First-principles data

F-containing a-SiO2 after O → 2 F exchange at 2.1 O/nm² (rearranged structure), removal of one surface atom as SiF4(g), surface area of 1.45 nm² per cell by r2SCAN+rVV10 (remark: not checked against measurements; an upper bound; one patch of a glass that a learned potential made) → energy cost of removal at the easiest site found, with any ligands abstracted from the surface 3.72 eV
F adsorbed on clean Cu(110), coverage 1.4 nm⁻², removal of one surface atom as CuF(g), surface area of 0.72 nm² per cell by r2SCAN+rVV10 (remark: not checked against measurements; an upper bound) → energy cost of removal at the easiest site found, with any ligands abstracted from the surface 4.49 eV